Computed values

compound & symmetry & theory & remark & result \\
\hline
CaY2NiO5 & P21/c & r2SCAN+U & - & maximum local magnetic moment 1.61 μ_B; saturation magnetization 0.00 T; min(E_non-FM) − EFM -7.8 meV per magnetic atom \\
BCuO2 & I-42d & HSE06 hybrid DFT & - & Young's modulus E from the HSE06 hybrid functional 252 GPa; modulus of rigidity from HSE06 97 GPa; bulk modulus 219 GPa \\
Al2O7Si2 & C2/m & r2SCAN meta-GGA & - & electronic dielectric permittivity εel (r2SCAN meta-GGA) 2.89 \\
TbInSb2 & P3m1 & r2SCAN+rVV10 & - & density ρ 6.54 g/cm^3; E_compound − E_competing phases 238 meV per atom \\
O4PaY & I4_1/amd & r2SCAN meta-GGA & - & E_f -4.02 eV/atom \\
Li3MgN12Ti6V2 & P-1 & r2SCAN meta-GGA & - & maximum local magnetic moment 0.66 μ_B; saturation magnetization 0.00 T; spin polarization ratio at the Fermi energy (absolute value) 0.00 %; min(E_non-FM) − EFM -39 meV per magnetic atom \\
AlIrSi & Pnma & r2SCAN meta-GGA & - & E_f -0.57 eV/atom \\
AlLa2N3 & Pnma & r2SCAN meta-GGA & - & cell volume per atom 15.1 Å³/atom \\
Cu2HfMnS4 & R-3m & r2SCAN+rVV10 & the magnetic order is undecided & magnetization M 0.60 Bohr magnetons per atom \\
CsFeO2 & Pbcm & r2SCAN+U & - & E_f -1.77 eV/atom \\
Ba5C2CuO2 & C2/m & r2SCAN meta-GGA & - & E_f -1.08 eV/atom \\
Cr2O5Sn & Cmcm & r2SCAN+U+rVV10 & - & E_f -2.12 eV/atom \\
Ga2Ge & Amm2 & r2SCAN meta-GGA & - & E_f 0.05 eV/atom \\
HfNiSe4 & P6_3/mmc & r2SCAN+rVV10 & - & E_f -0.83 eV/atom \\
CaCoCrSe6W & P-1 & r2SCAN meta-GGA & - & cell volume per atom 22.6 Å³/atom \\
O7Sb2Zr2 & Cc & HSE06 hybrid DFT & - & calculated minimum direct energy gap 4.13 eV; calculated Eg^SOC 4.02 eV \\
Sr4CoN3 & P42/mmc & r2SCAN meta-GGA & - & cell volume per atom 21.8 Å³/atom \\
MgBe2H6 & P21/c & r2SCAN meta-GGA & - & mean ΔE for complete H2 loss 0.45 eV per molecule; relative mass loss Δm/m0 on full H2 removal 12.50 % \\
Ag2SeO4 (silver(I) selenate) & Fddd & HSE06 hybrid DFT & - & calculated VBM–CBM gap 2.39 eV \\
BaP2Zr & Pnma & r2SCAN meta-GGA & - & E_f -1.37 eV/atom \\
antiperovskite rubidium auride oxide & Pm-3m & r2SCAN meta-GGA & - & shear elastic modulus 10.4 GPa; Young's modulus E 26.2 GPa \\
Ca4SnBi4 & P-43n & r2SCAN meta-GGA & - & cell volume per atom 34.4 Å³/atom \\
CuCrS2 (copper chromium disulfide) & R3m & r2SCAN meta-GGA & - & magnetization M 0.00 Bohr magnetons per atom \\
Ba3Os4O12 & Im-3m & r2SCAN meta-GGA & - & shear elastic modulus 98.9 GPa; Young's modulus E 255 GPa \\